| Crystal | Space group | Case | Functional | Result |
|---|---|---|---|---|
| CoNi₄Be₈ | C2/m, No. 12 | - | r2SCAN, harmonic | phonon cutoff frequency from r2SCAN 630 cm^-1; lowest wavenumber of the cell-doubling phonons calculated with r2SCAN (negative if imaginary) 88 cm^-1; ratio of upper to lower edge energy of the lowest-energy phonon gap with the r2SCAN meta-GGA (taken as 1 if gapless) 1.07; harmonic vibrational heat capacity per unit volume at 298 K calculated with r2SCAN 3.61 MJ/(m³·K) |
| HfZr₂Pd | Cmcm, No. 63 | - | anisotropic Eliashberg theory in r2SCAN | r2SCAN superconducting critical temperature from the anisotropic Eliashberg equations 5.1 K |
| La₆Ni₆P₁₆S | I4̄3m, No. 217 | (310) surface, spin-paired calculation | r2SCAN | surface energy σ 1.20 J/m^2 |
| Bi3As | R-3m | - | r2SCAN+rVV10 | crystallographic density D_x 9.17 g/cc; energy above the lowest-energy combination of other phases 46 meV atom⁻¹; E_coh per atom 2.65 eV/atom; density of states at the Fermi level 0.11 per eV per atom |
| KCu₆Se₂ | P4/mmm, No. 123 | - | r2SCAN | bulk elastic modulus 52 GPa |
| Cs4GaAlBi4 | P21/m | - | r2SCAN | electronic contribution to the dielectric constant from r2SCAN 7.48 |
| LiAgCl₂ | R3̄m, No. 166 | - | r2SCAN+rVV10 | net spin moment 0.00 μ_B/atom |
| Rb4Hf2(O2)F10 | Pnnm | - | the Bethe-Salpeter equation for an X-ray absorption spectrum (on r2SCAN's bands) | BSE absorption cross-section at the first O K-edge peak 5.99 Mb |